compound & case & theory & shortest I-Mo distance (adsorbate I, surface Mo) [Å] & iodine–hydrogen bond length in the adsorbate [Å] \\
\hline
HI on Mo(110) with 6.2 preadsorbed I atoms per nm² & surface cell area 1.12 nm² & rev-vdW-DF2 & 2.79 & 1.76 \\